Computed values

Formula & Space group & System & Theory & Result \\
\hline
Cs4MgZn5Te8 & C2 & - & DFT (r2SCAN) & magnetization M 0.00 μ_B/atom \\
Mg6Be24Se25S5 & Pm & - & r2SCAN+rVV10 & K0 80 GPa \\
Be3P2 & P213 & carriers: electrons & PBEsol, with HSE06's band energies & electron mobility along the highest-mobility axis (full matrix elements) 21 cm² V⁻¹ s⁻¹; weighted electron mobility μ(m*_DOS/me)^(3/2) 280 cm² V⁻¹ s⁻¹; electron momentum relaxation time 9 fs; magnitude of the Seebeck coefficient at an electron concentration of 10¹⁸ cm⁻³ in that model 650 μV K⁻¹; acoustic phonon contribution to electron resistivity (to the nearest 5%) 20 %; HSE06 electron DOS effective mass 5.60 m_0 \\
MgHfB4 & P6/mmm & - & DFT (r2SCAN) & line resistivity at 8 nm linewidth and 300 K (square cross-section, r2SCAN) 22.0 uOhm cm \\